First-principles data

[r2SCAN meta-GGA] TlBF₄ (Pnma): electron band mass = 0.78 m0
[r2SCAN+U] CrTaMoO₆ (C2/c): electron band mass = 2.90 m0
[r2SCAN meta-GGA] Ba₂LaSbO₆ (C2/m): electron band mass = 0.67 m0
[r2SCAN meta-GGA] La₂Ti₃O₉ (I23): electron band mass = 0.82 m0
[r2SCAN meta-GGA] YSnF₇ (P2₁): electron band mass = 0.85 m0
[r2SCAN+rVV10] Rb₂LaYS₄ (P2/m): electron band mass = 0.65 m0
[r2SCAN meta-GGA] RbH₃As₄O₁₂ (P1): electron band mass = 0.58 m0
[r2SCAN+rVV10] FrLi2Bi (Pmmn): electron band mass = 0.14 m0
[r2SCAN+rVV10] Bi2Se3 (P21/m): electron band mass = 0.22 m0 [expt.: Bi2Se3 (R-3m): electron mass 0.16 m_e (density-of-states, from transport, extrapolated to band edge)]
[r2SCAN+rVV10] Cs₂NaAmI₆ (Fm3̄m): electron band mass = 2.50 m0
[r2SCAN+rVV10] YCl3 (C2/m): electron band mass = 1.50 m0
[r2SCAN+U] CaV₄O₉ (P4/n): electron band mass = 13.00 m0
[r2SCAN meta-GGA] KCa₂ReN₄ (Pmn2₁): electron band mass = 2.80 m0
[r2SCAN+U] ZnCoPu₂O₈ (Cmmm): electron band mass = 3.50 m0
[r2SCAN+rVV10] C₁₀H₆N₂O₄ (C2/c): electron band mass = 4.90 m0
[r2SCAN meta-GGA] Na₂CN₂ (C2/m): electron band mass = 0.69 m0
[r2SCAN+U] GaCrRuO₆ (P4₂nm): electron band mass = 3.70 m0
[r2SCAN meta-GGA] Li₂AcPuO₆ (R3̄): electron band mass = 15.00 m0
[r2SCAN meta-GGA] Ag2HgGeF8 (P2/m): electron band mass = 0.59 m0
[r2SCAN+U] BaMn(PO₄)ClF (P2₁/c): electron band mass = 0.73 m0
[r2SCAN+U+rVV10] MnICl (P2₁/m): electron band mass = 1.90 m0
[r2SCAN meta-GGA] AgCrHfS₄ (Imma): electron band mass = 0.59 m0
[r2SCAN meta-GGA] KLiSnF₄ (P2₁/m): electron band mass = 1.10 m0
[r2SCAN meta-GGA] GaGeF₅ (Immm): electron band mass = 0.82 m0
[r2SCAN meta-GGA] NaNdS₂ (R3̄m): electron band mass = 0.55 m0
[r2SCAN meta-GGA] YOs3O9 (P21/m): electron band mass = 1.20 m0
[r2SCAN meta-GGA] Na₃Tl₃FeO₈ (C2/m): electron band mass = 0.49 m0
[r2SCAN+rVV10] C14H11Cl3N4O2 (P-1): electron band mass = 13.00 m0
[r2SCAN+U] AgNi2AsO6 (R3): electron band mass = 8.80 m0
[r2SCAN+rVV10] Sr₅In₂As₆ (Pbam): electron band mass = 0.31 m0
[r2SCAN+rVV10] WMoTe2Se2 (P3m1): electron band mass = 0.71 m0
[r2SCAN+rVV10] Ba₂MgAsP (Cmc2₁): electron band mass = 0.46 m0